First-principles data

Compound; Space group; System; Theory; Remark; Calculated minimum direct band gap [eV]; expt.
HgSnCO(11-20) slab; R3m; t_film = 14.5 Å; WC; -; 0.244; -
CdZn2Se3(11-20) slab; P3m1; t_film = 8.1 Å; LDA; -; 1.621; -
Mg4PBr5; P-62m; -; PBE0@PBE; -; 3.830; -
MgCd2ZnS2O2(110) slab; Amm2; t_film = 3.5 Å; PBE; -; 2.333; -
In2BrI; Amm2; free-standing 2D crystal, 2-layer stack; HSE06@PBE; -; 2.084; -
YGaSe3; P3m1; -; HSE06@PBE; -; 1.080; -
PtSiSe2TeS; Cm; free-standing 2D crystal, 2-layer stack; PBE+D3(BJ); -; 0.838; -
GaInAsBi(11-20) slab; P3m1; t_film = 8.7 Å; PBEsol; -; 0.729; -
stibnite Sb2S3; Pnma; -; HSE06@PBE; -; 1.951; smallest direct gap = 1.72 eV (single crystal, direct, optical absorption)
GeBiSbTe4; R3m; -; HSE06; doubtful: the step to a band edge, which was taken from another method's bands, may not hold here; 0.368; GeBiSbTe4 (trigonal, R-3m): band gap = 0.2 eV
SnGeSi(010) slab; Cm; hydrogen-terminated film, 6.2 Å thick; revPBE+D3(BJ); -; 1.614; -
Sn2SSe; P21/m; free-standing 2D crystal, 2-layer stack; PBE0@PBE; -; 1.962; -